a shorted capacitor of polar (Pca21) Hf0.5Zr0.5O2 (001) between W(110) electrodes, 8 cation planes thick, ordered alloy, bcc W strained to fit the film, abrupt single-domain model, polarization counted from cubic fluorite, with Ti in place of all the outermost cations at its top interface, polarized toward the top interface / LDA on r2SCAN+rVV10 geometries (remark: the same calculation in HSE06 missed its lab check) / electron barrier Φe at the interface with negative bound polarization charge: 1.38 eV / electron Schottky barrier height with polarization pointing toward the interface: 1.63 eV / p-type Schottky barrier with polarisation pointing away from the interface: 2.63 eV / hole barrier height for polarization directed toward the interface: 2.37 eV